Computed values

1. BiGaO₃ in Cm, at p = 3 GPa: r²SCAN a 5.216 Å, b 5.199 Å, lattice constant c 4.651 Å, D_calc 8.609 g/cm3, average nearest-neighbor distance ⟨dNN⟩ 1.947 Å, minimum first-shell coordination distance d_min of O 1.820 Å
2. ordered CdBr₁.₅Cl₁.₅ in C2, at p = 0.5 GPa: GGA-PBEsol a 11.14 Å, lattice constant c 7.593 Å, D_calc 3.963 g/cm3, average nearest-neighbor distance ⟨dNN⟩ 2.470 Å, minimum first-shell coordination distance d_min of Cl 2.396 Å, distance from chlorine to the furthest atom in its first coordination sphere 2.500 Å